| Formula | Symmetry | Case | Functional | Theoretical E$_{gap}$ [eV] |
|---|---|---|---|---|
| Na3SbS4 | I-43m | at 2 GPa | HSE06@PBE | 3.07 |